Simulation summary

Compound	System	Functional	Remark	Energy of the highest filled state with respect to the polar Pca2_1 film's, with the anions as the alignment reference [eV]	Conduction band edge relative to that of the polar Pca21 film, with levels aligned at the anions [eV]
La-substituted polar orthorhombic ZrO2 with La on 6.25% of cation sites and 1.56% of the O sites vacant to compensate it	in-plane cell vectors of the polar phase's (001) plane scaled by +2% biaxial strain, own orientation of lowest energy, one special quasi-random Zr30La2O63 cell	HSE06 on r2SCAN+rVV10 geometries	not checked against measurements	-0.01	0.08